| Formula | System | Method | Remark | Result |
|---|---|---|---|---|
| Al–ligand bond breaking on Al-terminated Al₃Ta(110) (Al(N(CH₃)₂)(CH₃)* → Al(N(CH₃)₂)* + CH₃*) | - | rev-vdW-DF2 | this method puts whole depositions too far uphill | reaction energy at infinite separation of the adsorbed species 0.83 eV |
| gas-phase ion-pair formation e⁻ + Ta(OMe)4 → Ta(OMe)3⁺ + OCH3⁻ + e⁻ | - | ωB97M-V//ωB97X-D3(BJ) | not checked against measurements | thermodynamic threshold energy at 0 K 8.06 eV |
| Mo(110) slab with a p(2×1) array of O adatoms in threefold-coordinated hollows (½ monolayer) | Cl atom (bonded to Ti, and to Mo of the surface) of intact adsorbed TiCl4, coverage 0.89 per nm² | r2SCAN on r2SCAN+rVV10 geometries | partly dissociated, with a bond stretched by over 18%; at best metastable, as a reacted form is lower | net Bader charge of the chlorine atom in the ground state -0.58 e; Cl Bader charge (core-hole state, incl. hole charge) -0.03 e; core-hole-induced increase in the adsorbate's Bader electron count (overestimates CT) 0.60 |
| breaking of the Si-O bond in a cluster model of SiO₂, Si(OH)₂F-OSiH₃, on reaction with OH⁻ in the aqueous phase | 2 further explicit waters, etchant at 1 mol/L, associative path | r2SCAN-D4/SMD//B3LYP-D4 | this method missed its lab check | Gibbs free energy of the reactant complex relative to the separated reactants at 25 °C -39.8 kJ mol⁻¹; Gibbs energy of activation Δ‡G for TS1 measured from the isolated reactants (formation of the Si-O bond, 25 °C) 12.8 kJ mol⁻¹; free energy of the adduct intermediate relative to the isolated reactants at 25 °C -37.7 kJ mol⁻¹; Gibbs free energy of TS2 (Si–O bond cleavage) relative to the separated reactants at 25 °C -12.2 kJ mol⁻¹; G_rel of the product complex (25 °C, reference: infinitely separated reactants) -42.7 kJ mol⁻¹ |